Task: estimate the Stillinger-Weber (force field) result for Cd4Se2STe (Pm).
Answer: transverse elastic wave velocity in the polycrystal 2.281 km/s and θ_D^el 247.5 K

Task: estimate the r2SCAN result for MgZnSSe (Pmm2) (at 1 GPa).
Answer: longest Se bond length in the first coordination shell 2.527 Å and volumetric change -1.544 %

Q: What does PBEsol give for Sc3Te2Se (P-3m1)?
A: The mean density of states in a window of roughly ±0.2 eV centred on E_F is 0.757 states/eV per atom, the shear modulus (VRH average) is 35.46 GPa, the Hill Young's modulus E_H is 91.94 GPa, the elastic stiffness constant C11 is 120.8 GPa, the elastic stiffness constant C12 is 39.84 GPa and the elastic stiffness constant C13 is 63.40 GPa.

Task: estimate the PET-OMat-S (machine-learned potential) result for wurtzite CdSe (P63mc) (-2% biaxial strain in the (10-10) plane).
Answer: strain energy per atom 5.040 meV/atom and average in-plane stress (σ_xx + σ_yy)/2 (tensile > 0) -1.347 GPa

Q: What does PET-OMAD-S (machine-learned potential) give for Ge4S3Te (R3m)?
A: The ΔH_f is -0.04 eV atom⁻¹.

Q: What does PBEsol give for BaAl2Ge2 (Fmmm)?
A: The mean density of states in a window of roughly ±0.4 eV centred on E_F is 0.236 states/eV per atom.

Task: estimate the r2SCAN result for CoSn2 (Fm-3m) (-0.5% biaxial strain in the (001) plane).
Answer: mean density of states in a window of roughly ±0.2 eV centred on E_F 0.552 states/eV per atom, average band velocity magnitude at E_F 5.943 10⁵ m/s, strain energy per atom 0.585 meV/atom and average in-plane stress (σ_xx + σ_yy)/2 (tensile > 0) -0.978 GPa

Q: What does LAK give for CsAlSe3 (Cc)?
A: The hole effective mass m_h* harmonically averaged over directions is 1.752 m₀.

Q: What does r2SCAN give for CaNiSi2 (R3m)?
A: The basal-plane ρ_e-ph at room temperature is 15.85 μΩ-cm, the 300 K lattice-scattering resistivity along c is 42.82 μΩ-cm, the λ_ep is 0.274 and the electron mean free path λ (300 K) is 11.13 nm.

Task: estimate the LDA result for CrHfAs2 (P-3m1).
Answer: average volume per atom 17.1 Å3/atom

Q: What does GFN1-xTB (tight binding) give for Ga4AlN5 (R3m)?
A: The shear modulus (VRH average) is 53.83 GPa, the Hill Young's modulus E_H is 136.4 GPa, the elastic stiffness constant C11 is 178.9 GPa, the elastic stiffness constant C12 is 62.27 GPa, the elastic stiffness constant C13 is 51.60 GPa and the elastic stiffness constant C33 is 189.2 GPa.

Task: estimate the revTPSS result for hcp Fe (+1.5% shear strain between [0001] and [1-100]).
Answer: mean density of states in a window of roughly ±0.2 eV centred on E_F 1.195 states/eV per atom, average band velocity magnitude at E_F 3.734 10⁵ m/s, strain energy per atom 1.314 meV/atom and shear stress τ 2.860 GPa

Q: What does HSE06 give for RbNa2TeH (P4/mmm)?
A: The calculated E_g (direct) is 3.205 eV.

Q: What does PBEsol give for Sr2Mn2OSe2F2 (I4/mmm) (at 12 GPa)?
A: The degree of spin polarisation around E_F is -15.56 % and the largest single-site spin moment (m_max) is 2.353 Bohr magnetons.

Task: estimate the vdW-DF-C09 result for NbIrLi (P-62m) (remark: doubtful).
Answer: mean density of states in a window of roughly ±0.2 eV centred on E_F 0.781 states/eV per atom

Q: What does HSE06 give for C15 Cr2Zr (Fd-3m) (remark: without LO-TO splitting)?
A: The highest optical phonon frequency at Γ is 323 cm⁻¹.